Calculated properties

## Si(111), with one H on each top Si atom, after adsorbing 2.6 HCl per nm², 1.15 nm² cell
r²SCAN+rVV10 results
remark: a rebuilt layer, which a real surface needn't reach; from a provisional projection
⟨ICOHP⟩ of intact Si–Si back bonds, before modification, surface Si sites taking up 1 added H: -5.54 eV
avg. ICOHP (Si–Si back bonds, intact), after modification, surface Si bound to 1 added H: -5.62 eV